Computed values

CO* dissociation to C* and O* on TaSi$_{2}$(10-12) terminated by Si was studied in RPBE//rev-vdW-DF2, where its activation energy from the adsorbed reactant equals 1.42 eV and its energy of the activated complex relative to the reactant in the gas phase equals 0.39 eV.
A germanium-for-silicon substitution in sinoite (disilicon dinitride oxide) (charge -1, spin 1/2, about C1 symmetry, nucleus: N with 2 Si at 1.70 Å and 1 Ge at 1.93 Å, 1.93 Å from the atom with the most spin) was studied in HSE06 hybrid DFT (remark: this charge is never the stable one), where its isotropic part of the nitrogen-14 hyperfine tensor equals 12.0 MHz, its b(¹⁴N) in A∥ = a + 2b equals 0.96 MHz, its ¹⁴N nuclear quadrupole coupling constant equals -2.46 MHz, its asymmetry parameter η equals 0.27, its Voronoi spin population of the atom equals 0.021 electrons and its atomic s spin population ρ$_{s}$ (PAW sphere) equals 0.004 electrons.